Computed values

Formula & Symmetry & Case & Method & Lowest optical phonon frequency at Γ (imaginary shown as negative) [1/cm] \\
\hline
NiSi & #59 & (100) biaxial strain, ε = +2.4% & PBEsol & 168.2 \\